HSE06 on r2SCAN geometries predicts that an H atom (neighbours Ga at 1.67 Å (which has 4 O), In at 2.04 Å (5 O); nearest O at 2.48 and 2.49 Å) at an O vacancy holding one H (charge 0; as H on metal; the missing O was bonded to 3 In and 1 Ga; nearest metals Ga at 1.8 Å, In at 2.2 Å, In at 2.4 Å, In at 2.8 Å and Ga at 3.0 Å) in amorphous In-Ga oxide (In:Ga = 1:2) (remark: a learned potential made the glass; this form is never the stable one in HSE06) has a N_s↑ − N_s↓ in the atom's PAW sphere of 0.006 electrons.

r2SCAN meta-GGA gives an O atom (neighbours Ga at 1.85 Å (which has 3 O), Zn at 1.93 Å (4 O), In at 2.09 Å (6 O); 3.51 Å from the defect) at an O vacancy (charge +1; the missing O was bonded to 1 In, 1 Ga and 1 Zn; nearest metals Zn at 1.9 Å, Ga at 2.0 Å, In at 2.6 Å, Ga at 2.6 Å and In at 2.9 Å) in amorphous-phase InGaZnO4 (remark: a learned potential made the glass; it may ionize in a larger cell; this form is never the stable one in HSE06) a N_s↑ − N_s↓ in the atom's PAW sphere of 0.003 electrons and an atomic p spin population (PAW sphere) of 0.054 electrons.

HSE06 on r2SCAN geometries gives an O atom (neighbours Ga at 1.88 Å (which has 3 O), Ga at 1.90 Å (4 O), Ga at 1.92 Å (5 O); 2.95 Å from the defect) at an O vacancy (charge +1; the missing O was bonded to 4 Ga; nearest metals Ga at 1.8 Å, Ga at 2.2 Å, Ga at 2.2 Å, Ga at 2.3 Å and Ga at 3.4 Å) in amorphous-phase Ga2O3 (remark: a learned potential made the glass; this form is never the stable one in HSE06) a N_s↑ − N_s↓ in the atom's PAW sphere of 0.005 electrons and an atomic p spin population (PAW sphere) of 0.043 electrons.

HSE06 on r2SCAN geometries predicts that an In atom (neighbours O at 2.16, 2.17, 2.20, 2.20, 2.21 and 2.35 Å; nearest metal Ga at 3.01 Å; 4.17 Å from the defect) at an O vacancy (charge +1; the missing O was bonded to 1 In and 3 Zn; nearest metals Zn at 1.7 Å, Zn at 1.9 Å, In at 2.1 Å, Zn at 2.5 Å and Ga at 3.6 Å) in amorphous 1:1:4 indium-gallium-zinc oxide (remark: a learned potential made the glass; it may ionize in a larger cell; this form is never the stable one in HSE06) has a N_s↑ − N_s↓ in the atom's PAW sphere of 0.001 electrons, an atomic p spin population (PAW sphere) of 0.000 electrons and a n_d↑ − n_d↓ in the atom's PAW sphere of 0.000 electrons.

HSE06 on r2SCAN geometries predicts that an O atom (neighbours Ga at 1.83 Å (which has 3 O), Ga at 1.86 Å (4 O), Zn at 1.94 Å (4 O); 5.49 Å from the defect) at an O vacancy holding one H (charge 0; as H on metal; the missing O was bonded to 3 Ga; nearest metals Ga at 1.8 Å, Ga at 1.9 Å, Ga at 2.3 Å, Zn at 3.1 Å and Zn at 3.2 Å) in amorphous Ga-Zn oxide (Ga:Zn = 1:1) (remark: a learned potential made the glass; this form is never the stable one in HSE06) has a N_s↑ − N_s↓ in the atom's PAW sphere of 0.005 electrons and an atomic p spin population (PAW sphere) of 0.087 electrons.

r2SCAN meta-GGA predicts that an O atom (neighbours Ga at 1.85 Å (which has 4 O), Zn at 1.89 Å (3 O), Zn at 1.99 Å (4 O); 3.27 Å from the defect) at an O vacancy (charge +1; the missing O was bonded to 4 Zn; nearest metals Zn at 1.9 Å, Zn at 2.0 Å, Zn at 2.8 Å, Zn at 2.9 Å and Zn at 3.2 Å) in amorphous 1:3:6 indium-gallium-zinc oxide (remark: a learned potential made the glass; this form is never the stable one in HSE06) has a N_s↑ − N_s↓ in the atom's PAW sphere of 0.004 electrons and an atomic p spin population (PAW sphere) of 0.029 electrons.

HSE06 on r2SCAN geometries gives an O atom (neighbours Ga at 1.81 Å (which has 3 O), Zn at 1.99 Å (4 O), Zn at 2.11 Å (4 O), In at 2.30 Å (6 O); 3.06 Å from the defect) at an O vacancy (charge +1; the missing O was bonded to 1 In and 2 Ga; nearest metals Ga at 1.8 Å, Ga at 1.8 Å, In at 2.3 Å, Zn at 3.1 Å and Ga at 3.4 Å) in amorphous In-Ga-Zn oxide (In:Ga:Zn = 1:1:2) (remark: a learned potential made the glass; this form is never the stable one in HSE06) a N_s↑ − N_s↓ in the atom's PAW sphere of 0.003 electrons and an atomic p spin population (PAW sphere) of 0.042 electrons.

HSE06 on r2SCAN geometries gives a Zn atom (neighbours O at 1.91, 1.96 and 1.97 Å; nearest metal Zn at 2.66 Å; 1.71 Å from the defect) at an O vacancy (charge +1; the missing O was bonded to 2 In and 2 Zn; nearest metals Zn at 1.7 Å, In at 2.1 Å, In at 2.2 Å, Zn at 2.9 Å and Zn at 3.4 Å) in amorphous 5:1:3 indium-gallium-zinc oxide (remark: a learned potential made the glass; the structure isn't a minimum in HSE06; it may ionize in a larger cell; this form is never the stable one in HSE06) a N_s↑ − N_s↓ in the atom's PAW sphere of 0.040 electrons, an atomic p spin population (PAW sphere) of 0.040 electrons and a n_d↑ − n_d↓ in the atom's PAW sphere of 0.003 electrons.

HSE06 on r2SCAN geometries gives an In atom (neighbours O at 2.15, 2.18, 2.18, 2.20, 2.23 and 2.41 Å; nearest metal Zn at 3.11 Å; 5.15 Å from the defect) at an O vacancy (charge +1; the missing O was bonded to 2 In and 1 Zn; nearest metals In at 1.5 Å, In at 2.5 Å, Zn at 2.7 Å, Ga at 3.2 Å and In at 3.5 Å) in amorphous In-Ga-Zn oxide (In:Ga:Zn = 3:1:1) (remark: a learned potential made the glass; this form is never the stable one in HSE06) a N_s↑ − N_s↓ in the atom's PAW sphere of 0.003 electrons, an atomic p spin population (PAW sphere) of 0.002 electrons and a n_d↑ − n_d↓ in the atom's PAW sphere of 0.001 electrons.

r2SCAN meta-GGA gives an O atom (neighbours Ga at 1.84 Å (which has 5 O), Ga at 1.84 Å (3 O), Zn at 2.00 Å (4 O); 2.93 Å from the defect) at an O vacancy (charge +1; the missing O was bonded to 2 Ga and 1 Zn; nearest metals Ga at 1.4 Å, Ga at 1.8 Å, Zn at 2.6 Å, Ga at 3.5 Å and Zn at 3.6 Å) in amorphous Ga-Zn mixed oxide with a molar Ga-to-Zn ratio of 2:1 (remark: a learned potential made the glass; this form is never the stable one in HSE06) a N_s↑ − N_s↓ in the atom's PAW sphere of 0.006 electrons and an atomic p spin population (PAW sphere) of 0.051 electrons.

LAK on r2SCAN geometries gives an O atom (neighbours Ga at 1.92 Å (which has 4 O), Ga at 1.92 Å (3 O), Zn at 2.00 Å (4 O), Zn at 2.03 Å (5 O); 2.89 Å from the defect) at an O vacancy (charge +1; the missing O was bonded to 1 In, 1 Ga and 1 Zn; nearest metals Zn at 1.7 Å, Ga at 1.9 Å, In at 2.6 Å, Ga at 3.0 Å and Ga at 3.0 Å) in amorphous 1:3:2 indium-gallium-zinc oxide (remark: a learned potential made the glass; this form is never the stable one in HSE06) a N_s↑ − N_s↓ in the atom's PAW sphere of 0.005 electrons and an atomic p spin population (PAW sphere) of 0.050 electrons.

r2SCAN meta-GGA predicts that a Ga atom (neighbours O at 1.83, 1.87 and 1.88 Å; H at 1.65 Å; nearest metal Zn at 2.83 Å; 1.65 Å from the defect) at an O vacancy holding one H (charge 0; as H on metal; the missing O was bonded to 1 Ga and 3 Zn; nearest metals Ga at 1.8 Å, Zn at 2.1 Å, Zn at 2.2 Å, Zn at 3.0 Å and Ga at 3.3 Å) in amorphous Ga-Zn mixed oxide with a molar Ga-to-Zn ratio of 1:2 (remark: a learned potential made the glass; this form is never the stable one in HSE06) has a N_s↑ − N_s↓ in the atom's PAW sphere of 0.004 electrons, an atomic p spin population (PAW sphere) of 0.007 electrons and a n_d↑ − n_d↓ in the atom's PAW sphere of 0.001 electrons.

r2SCAN meta-GGA predicts that an In atom (neighbours O at 2.10, 2.10, 2.11, 2.16 and 2.28 Å; nearest metal Zn at 2.91 Å; 2.39 Å from the defect) at an O vacancy (charge +1; the missing O was bonded to 1 In, 2 Ga and 1 Zn; nearest metals Ga at 1.8 Å, In at 2.4 Å, Ga at 2.4 Å, Zn at 2.4 Å and Ga at 3.5 Å) in amorphous 1:2:1 indium-gallium-zinc oxide (remark: a learned potential made the glass; this form is never the stable one in HSE06) has a N_s↑ − N_s↓ in the atom's PAW sphere of 0.004 electrons, an atomic p spin population (PAW sphere) of 0.004 electrons and a n_d↑ − n_d↓ in the atom's PAW sphere of 0.004 electrons.

HSE06 on r2SCAN geometries predicts that a Zn atom (neighbours O at 1.83, 1.93 and 2.02 Å; nearest metal Zn at 2.80 Å; 3.68 Å from the defect) at an O vacancy holding one H (charge 0; as H on metal; the missing O was bonded to 4 Zn; nearest metals Zn at 1.7 Å, Zn at 2.1 Å, Zn at 2.2 Å, Zn at 2.7 Å and Ga at 3.2 Å) in amorphous Ga-Zn mixed oxide with a molar Ga-to-Zn ratio of 1:5 (remark: a learned potential made the glass; it may ionize in a larger cell; this form is never the stable one in HSE06) has a N_s↑ − N_s↓ in the atom's PAW sphere of 0.006 electrons, an atomic p spin population (PAW sphere) of 0.003 electrons and a n_d↑ − n_d↓ in the atom's PAW sphere of 0.000 electrons.

LAK on r2SCAN geometries gives an In atom (neighbours O at 2.16, 2.16, 2.19, 2.22, 2.24 and 2.31 Å; nearest metal Zn at 3.06 Å; 3.88 Å from the defect) at interstitial H (charge 0; as H on metal; nearest metals Zn at 1.7 Å, Zn at 1.7 Å, In at 2.8 Å, Zn at 3.0 Å and In at 3.0 Å) in amorphous In-Zn mixed oxide with a molar In-to-Zn ratio of 1:5 (remark: a learned potential made the glass; the structure isn't a minimum in HSE06; this form is never the stable one in HSE06) a N_s↑ − N_s↓ in the atom's PAW sphere of -0.002 electrons, an atomic p spin population (PAW sphere) of -0.002 electrons and a n_d↑ − n_d↓ in the atom's PAW sphere of 0.000 electrons.

LAK on r2SCAN geometries gives an O atom (neighbours Ga at 1.85 Å (which has 4 O), Ga at 1.86 Å (3 O), In at 2.19 Å (5 O); 2.88 Å from the defect) at an O vacancy (charge +1; the missing O was bonded to 3 Ga; nearest metals Ga at 1.8 Å, Ga at 2.0 Å, Ga at 2.5 Å, In at 3.4 Å and Ga at 3.9 Å) in amorphous In-Ga mixed oxide with a molar In-to-Ga ratio of 1:1 (remark: a learned potential made the glass; it may ionize in a larger cell; this form is never the stable one in HSE06) a N_s↑ − N_s↓ in the atom's PAW sphere of 0.010 electrons and an atomic p spin population (PAW sphere) of 0.042 electrons.

HSE06 on r2SCAN geometries predicts that an O atom (neighbours Ga at 1.87 Å (which has 4 O), In at 2.10 Å (4 O), In at 2.25 Å (6 O); 3.1 Å from the defect) at an O vacancy holding one H (charge 0; as H on metal; the missing O was bonded to 2 In, 1 Ga and 1 Zn; nearest metals In at 1.9 Å, In at 2.0 Å, In at 2.6 Å, In at 2.8 Å and Ga at 3.4 Å) in amorphous 2:3:1 indium-gallium-zinc oxide (remark: a learned potential made the glass; this form is never the stable one in HSE06) has a N_s↑ − N_s↓ in the atom's PAW sphere of 0.009 electrons and an atomic p spin population (PAW sphere) of 0.082 electrons.

r2SCAN meta-GGA gives a Zn atom (neighbours O at 1.86 and 1.89 Å; nearest metal In at 3.01 Å; 1.89 Å from the defect) at an O vacancy (charge +1; the missing O was bonded to 1 In and 3 Zn; nearest metals Zn at 1.9 Å, Zn at 2.5 Å, In at 2.5 Å, Zn at 2.7 Å and Zn at 3.0 Å) in amorphous In-Zn mixed oxide with a molar In-to-Zn ratio of 1:2 (remark: a learned potential made the glass; this form is never the stable one in HSE06) a N_s↑ − N_s↓ in the atom's PAW sphere of 0.056 electrons, an atomic p spin population (PAW sphere) of 0.049 electrons and a n_d↑ − n_d↓ in the atom's PAW sphere of 0.009 electrons.

r2SCAN meta-GGA gives an O atom (neighbours In at 2.05 Å (which has 3 O), In at 2.07 Å (5 O), In at 2.08 Å (5 O); 2.78 Å from the defect) at an O vacancy (charge +1; the missing O was bonded to 3 In; nearest metals In at 1.7 Å, In at 2.2 Å, In at 2.3 Å, In at 3.2 Å and In at 3.6 Å) in amorphous 10:1:1 indium-gallium-zinc oxide (remark: a learned potential made the glass; this form is never the stable one in HSE06) a N_s↑ − N_s↓ in the atom's PAW sphere of 0.004 electrons and an atomic p spin population (PAW sphere) of 0.057 electrons.